Calculated properties

freestanding HfO₂ membrane with (111) faces and 8 cation layers, derived from the polar oIII polymorph (Pca2_1), polar axis [001], no adsorbates by r2SCAN+rVV10 (remark: not checked against measurements) -> cation layer 7–8 spacing (numbering from the +P face) 2.943 angstrom
vacuum-separated Hf₀.₅Zr₀.₅O₂ (1̄11) slab containing 8 cation layers and constructed from the monoclinic structure (space group P21/c), alternating Hf and Zr planes, 4 H₂O adsorbed per 44 Å² cell on each surface by r2SCAN+rVV10 (remark: not checked against measurements; some molecules are loosely bound and turn easily; sensitive to the arrangement of H) -> interlayer spacing between cation layers 7 and 8 (numbered from the surface with the higher vacuum level) 3.140 angstrom
freestanding ZrO₂ membrane with (101) faces and 8 cation layers, derived from the polar oIII polymorph (Pca2_1), polar direction [001], 1×2 periodicity, OH⁻/H⁺ adsorbed on the positive/negative surface, 3 of each ion per 74 Å² cell by r2SCAN+rVV10 (remark: not checked against measurements) -> cation layer 7–8 spacing (numbering from the +P face) 1.690 angstrom